First-principles data

Calculations on an ordered monolayer of the carboxylic acid C12H24O3 (R-COOH → RCOO* + ½ H2, R = 11-hydroxyundecyl) on clean Au(111) single-crystal surface with optB88-vdW on rev-vdW-DF2 geometries (remark: this kind of calculation missed its lab check; without the herringbone reconstruction) yield a grafting density giving the lowest per-molecule energy (of 3.92, 4.58 and 5.49) of 5.49 molecules/nm².

Calculations on an ordered monolayer of the thiol C12H26S (R-SH → RS* + ½ H2, R = dodecyl) on clean Ni(111) single-crystal surface with rev-vdW-DF2 (remark: this kind of calculation missed its lab check; at one density or more, not fully relaxed) yield a grafting density giving the lowest per-molecule energy (of 3.85, 4.81 and 5.5) of 5.50 molecules/nm².